HSE06 predicts that YAu₂Si₂ [I4/mmm] (lattice parameters set to YCu₂Si₂ values) (remark: without LO-TO splitting) has a top zone-centre optical mode of 622 cm^-1. GGA-PBEsol gives TlHfS2Cl [P21/m] (-1.5% uniaxial strain along [010]) a strain-induced change in total energy of 1.555 meV atom⁻¹ and an axial stress under uniaxial loading (tensile positive) of -1.306 GPa. r²SCAN gives Ti₂PdAg [Fm3̄m] a lowest optical-branch frequency at the BZ center (negative for an imaginary mode) of 74.29 cm^-1. WC gives K₂RbSc₃S₆ [Cm] (remark: doubtful) a harmonic mean of the directional hole effective masses of 0.574 m_e.